Calculated properties

At the DFT-PBEsol level, a neutral Ge vacancy in a sheet of Ge2PtS2Te2 (35-atom cell) (remark: doubtful) shows an ionization potential of 5.11 eV.
According to DD-r2SCANH, Br incorporated on the O sublattice (BrO) (site 2 of 2) in AlO₆Sc₃ [R-3] (on 1 of 24 sublattice sites) has a calculated largest E_g near the Fermi energy of 4.678 eV, a calculated HOMO-LUMO gap of 2.172 eV, a total spin magnetic moment of the cell of 1 μB and a largest atomic spin magnetic moment of 0.243 μB.
At the DFT-PBEsol level, a neutral O vacancy (VO) (next to 2 Ge and 1 Sc) in GeO₈Sc₄ [C2/m] (supercell size: 26 atoms) shows a calculated largest E_g near the Fermi energy of 2.225 eV and a calculated HOMO-LUMO gap of 2.225 eV.
According to PET-OMat-S (machine-learned potential), Mg3PdAl3Ge2 [P-62m] (remark: without LO-TO splitting) has an ω_max(Γ) of 315 cm⁻¹.
At the DFT-PBEsol level, S incorporated on the O sublattice (SO) (next to 4 Eu) in europium stannate [Fd-3m] (on 1 of 28 sublattice sites) shows a lattice parameter along the a axis of 10.58 Å, a doped-site bond distance d_avg, averaged over the 4 nearest neighbours of 2.482 Å and a change in average atomic volume of 2.572 %.
According to optPBE-vdW, a neutral Sn vacancy in Nb2CuSn [P4/mmm] (32-atom cell) has an average DOS within approximately ±0.4 eV of the Fermi level of 0.620 states/eV per atom.
At the optB88-vdW level, a free-standing 2D crystal of BiGe₂Sb₃Te₈ [Pm] (1 ML) (remark: doubtful: it includes the strain energy of another functional's geometry) shows a ΔH_f of -0.07 eV/atom.
At the PBEsol+SOC level, BaAg2SiSe2Te2 [Fmm2] (remark: doubtful: the gap is so narrow that the bands may be inverted) shows an electron effective mass of 0.14 m0.
At the DFT-PBEsol level, a neutral Ge vacancy (VGe) (site 13 of 13) in ordered Sn₀.₅Ge₆.₅C [Cm] (48-atom cell, chemical potentials of the pure elements) (remark: doubtful: a label or description may not fit the structure that was computed) shows a defect formation energy of 0.13 eV.
According to r2SCAN+SOC, Ga incorporated on the Zn sublattice (GaZn) (next to 6 Pd and 8 Zn) in Pd₂Zn₃ [R-3m] (on 1 of 21 sublattice sites) has a substitutional energy of -0.22 eV.
At the PBEsol+SOC level, CoMn₂Ni₈Pt [P2/m] shows an average DOS within approximately ±0.4 eV of the Fermi level of 1.373 states/eV per atom, a largest atomic spin magnetic moment of 3.180 μB and a magnitude of the largest atomic orbital magnetic moment of 0.097 μB.
At the optB88-vdW level, ordered Sn₀.₇₅Ge₀.₂₅SSe [Pm] shows a calculated band gap of 0.53 eV.